First-principles data

r²SCAN run on Al4CN2O (space group I-42m, No. 121), Si dopant on a C site, site fraction 1/5 finished: lattice constant a = 4.444 Å, lattice constant c = 9.083 Å, mean distance from the doped site to its 4 nearest neighbours = 2.230 Å, change in volume per atom = 3.828 %
r²SCAN+D3(BJ) run on TiSnPt2Se8 (space group P3m1, No. 156) finished: lattice constant a = 3.712 Å, lattice constant c = 22.79 Å